Simulation summary

I4/mmm In(001) on Pnma Sb2S3(100) by r2SCAN+rVV10 (remark: this method failed a lab check: work of separation) → work of separation W_sep 0.370 J m-2
trigonal HfS₂(0001)/InSe(0001) [P6̄m2] by r2SCAN+rVV10 → work of separation W_sep 0.240 J m-2, minimum interfacial distance 3.52 Å, interface dipole potential 0.0976 eV
hexagonal Zr(101̄0)/hexagonal PtSb(101̄1), fit 3 by r2SCAN+rVV10 → work of separation W_sep 3.81 J m-2, minimum interfacial distance 2.55 Å, work function difference (Zr minus PtSb) -1.19 eV
Pcca BiGaO3(010) on Cm ScAl3N4(010) [wurtzite (11-20)] by r2SCAN+rVV10 → work of separation W_sep 1.48 J m-2, minimum interfacial distance 1.79 Å, interface dipole potential -1.32 eV
orthorhombic Ta₃N₅(001)/cubic LaAlO₃(110) by r2SCAN+rVV10 → work of separation W_sep 1.58 J m-2, minimum interfacial distance 2.03 Å, interface dipole potential 0.488 eV
Pbca HfO2(011) on R-3m LiCoO2(0001) by r2SCAN+rVV10 → work of separation W_sep 2.05 J m-2, minimum interfacial distance 1.81 Å, interface dipole potential 2.92 eV
fcc Au(111)/cubic BAs(111)A, fit 3 by r2SCAN+rVV10 (remark: this method failed a lab check: work of separation) → work of separation W_sep 1.86 J m-2
trigonal MgBr₂(0001)/monoclinic PbTi₃O₇(001) by r2SCAN+rVV10 → work of separation W_sep 0.321 J m-2, minimum interfacial distance 3.05 Å, interface dipole potential -0.626 eV
rock-salt LiF(100)/rhombohedral KLuS₂(0001) by r2SCAN+rVV10 → work of separation W_sep 0.181 J m-2, minimum interfacial distance 2.69 Å, interface dipole potential 0.0200 eV
fcc Pt(100)/zircon-type ZrSiO₄(110) by r2SCAN+rVV10 (remark: this method failed a lab check: work of separation) → work of separation W_sep 1.04 J m-2
Fm-3m BaS(100) on F-43m InSb(110), fit 2 by r2SCAN+rVV10 → work of separation W_sep 0.401 J m-2, minimum interfacial distance 2.66 Å, interface dipole potential -1.50 eV
cubic MgAl₂O₄(111)/orthorhombic CaNb₂O₄(010) by r2SCAN+rVV10 → work of separation W_sep 2.94 J m-2, minimum interfacial distance 1.87 Å, interface dipole potential -0.113 eV
Fm-3m NaCl(100) on P213 ZrOS(110), fit 2 by r2SCAN+rVV10 → work of separation W_sep 0.520 J m-2, minimum interfacial distance 2.53 Å, interface dipole potential -1.04 eV
Fm-3m LiF(100) on P42/mnm GeO2(110), fit 3 by r2SCAN+rVV10 → work of separation W_sep 0.429 J m-2, minimum interfacial distance 2.05 Å, interface dipole potential 0.0427 eV
fcc Al(111)/cubic ScB₁₂(110) by r2SCAN+rVV10 → work of separation W_sep 2.52 J m-2, minimum interfacial distance 2.13 Å, work function difference (Al minus ScB₁₂) -1.24 eV
hexagonal WC(101̄1)/monoclinic Pd₅B₂(201), fit 4 by r2SCAN+rVV10 → work of separation W_sep 3.78 J m-2, minimum interfacial distance 2.16 Å, work function difference (WC minus Pd₅B₂) -0.684 eV